DFT results

Crystal & Symmetry & System & Functional & Calculated min. direct gap [eV] \\
\hline
orthorhombic IrSiP & Pmn21 & +1.5% biaxial strain in (010), no Poisson relaxation & r²SCAN & 0.782 \\